Simulation summary

Formula  Space group  Theory  Result
BaCeCl6  C2/m  r2SCAN + SOC  valence-band spin splitting 0.00 meV; spin-splitting parameter α of the valence band 0.00 eV Å; CB spin splitting 0.00 meV; k-linear conduction-band spin-splitting coefficient 0.00 eV Å
KTlAgCl3  P2_1/m  r2SCAN + SOC  valence-band spin splitting 0.00 meV; spin-splitting parameter α of the valence band 0.00 eV Å; CB spin splitting 0.00 meV; k-linear conduction-band spin-splitting coefficient 0.00 eV Å
Bi2Cu2O2TeS  P4mm  r2SCAN + SOC  valence-band spin splitting 0.00 meV; spin-splitting parameter α of the valence band 0.12 eV Å; CB spin splitting 0.00 meV; k-linear conduction-band spin-splitting coefficient 0.09 eV Å
K2GeSe2S  P-1  r2SCAN + SOC  valence-band spin splitting 0.00 meV; spin-splitting parameter α of the valence band 0.00 eV Å; CB spin splitting 0.00 meV; k-linear conduction-band spin-splitting coefficient 0.00 eV Å
BaAuScTe3  P2_1/m  r2SCAN + SOC  valence-band spin splitting 0.00 meV; spin-splitting parameter α of the valence band 0.00 eV Å; CB spin splitting 0.00 meV; k-linear conduction-band spin-splitting coefficient 0.00 eV Å
Na2PbGeCl6  R3  r2SCAN + SOC  valence-band spin splitting 12 meV; spin-splitting parameter α of the valence band 0.21 eV Å; CB spin splitting 140 meV; k-linear conduction-band spin-splitting coefficient 0.80 eV Å
CdPH  Ama2  r2SCAN + SOC  valence-band spin splitting 0.00 meV; spin-splitting parameter α of the valence band 0.09 eV Å; CB spin splitting 0.00 meV
Y6ZnGe2S14  P3  r2SCAN + SOC  valence-band spin splitting 32 meV; CB spin splitting 2 meV
Na2LiPS4  I-42m  r2SCAN + SOC  valence-band spin splitting 0.00 meV; CB spin splitting 0.00 meV
C12H18N4O6  P21/c  r2SCAN + SOC  valence-band spin splitting 0.00 meV; spin-splitting parameter α of the valence band 0.00 eV Å; CB spin splitting 0.00 meV; k-linear conduction-band spin-splitting coefficient 0.00 eV Å
Ba2SrIn2O6  I4/mmm  r2SCAN + SOC  valence-band spin splitting 0.00 meV; spin-splitting parameter α of the valence band 0.00 eV Å; CB spin splitting 0.00 meV; k-linear conduction-band spin-splitting coefficient 0.00 eV Å
GeS  P2_12_12_1  r2SCAN + SOC  valence-band spin splitting 2 meV; CB spin splitting 5 meV